Simulation summary

Pd2AuSe3 in P-3m1, Cu on the Au site (Cu_Au), 1 in 6 by hybrid DFT (HSE06) → energy of substitution -0.07 eV
2H-vanadium disulfide, two-dimensional crystal, 3 layers by rev-vdW-DF2 → cleavage energy 0.42 J/m²